Computed values

Within ωB97X-D3(BJ), gaseous CrOF3⁺ (singlet, cation of: trifluorooxochromium) is found to have a Cr-O distance of 1.488 Å, a Cr-F distance (center to ligand) of 1.638 Å, a F-Cr-F angle of 111 degrees and a F-Cr-O angle of 108 degrees.